Calculated properties

When α-CTa2 is calculated with GGA-PBE, the resistivity times mean free path, ρλ (in the basal plane) is 24.90 10⁻¹⁶ Ω m² and the resistivity times mean free path, ρλ (along c) is 19.91 10⁻¹⁶ Ω m². When Ba2O6PbZr (P4/mmm, no. 123) (+1% axial strain in the [001] direction) is calculated with GGA-PBEsol, the lattice constant a is 4.223 Å, the lattice constant c is 8.504 Å, the density is 7.326 g/cm³, the mean distance to the nearest neighbour is 2.274 Å, the shortest distance from Zr to its first shell of neighbours is 2.073 Å and the longest distance from Zr to its first shell of neighbours is 2.111 Å. When ordered Sn0.6Ge0.4 (P4/mbm, no. 127) (+1% axial strain in the [110] direction) is calculated with GFN1-xTB (tight binding), the volume is 18.6 Å³/atom. We ran GGA-PBEsol on a free-standing 2D crystal of Sb2SeTe2 (uniaxial strain of +3% parallel to the shortest primitive vector, no Poisson relaxation) and found that its hole mass (harmonic mean over directions) is 0.426 m_e. We ran GGA-PBEsol on ordered Sn0.5Si0.5O2 (P2_1, no. 4) (biaxially strained by +1% in the (001) plane) and found that its mean electron effective mass is 0.60 m_e. When monoclinic CuF2 (P21/c) is calculated with PBE+D3 (remark: not the ground state; doubtful), the density of states within about 0.2 eV of the Fermi level is 0.205 states/eV per atom and the spin polarisation near the Fermi level is -84.22 %. We ran GGA-PBE on O6PbSc2Ti (R32, no. 155) and found that its hole mass (harmonic mean over directions) is 5.480 m_e. We ran GGA-PBEsol on Be3CdS3Se (P3m1, no. 156) and found that its volume is 17.2 Å³/atom. We ran PET-MAD-S 1.6 (machine-learned potential) on Ge7S2Se5 (C2/m, no. 12) and found that its bulk modulus is 40 GPa. When AgNi (R-3m, no. 166) (under 1.5 GPa) is calculated with GGA-PBE (remark: doubtful), the density of states within about 0.2 eV of the Fermi level is 1.089 states/eV per atom and the spin polarisation near the Fermi level is -57.78 %. When SnPt3Se8 (C2/m) (+2% biaxial strain in the (100) plane) is calculated with PBE+D3(BJ), the lattice constant a is 20.70 Å, the lattice constant b is 3.876 Å, the lattice constant c is 6.707 Å, the density is 8.703 g/cm³, the mean distance to the nearest neighbour is 2.563 Å and the shortest distance from Se to its first shell of neighbours is 2.539 Å. When Cl8Hf3Na2 (R3m, no. 160) is calculated with rev-vdW-DF2, the mean electron effective mass is 0.74 m_e.